Calculated properties

formula  symmetry  functional  magnetic moment [μB per atom]
AsBiTe3  P2_1/m, No. 11  optB86b-vdW  0.00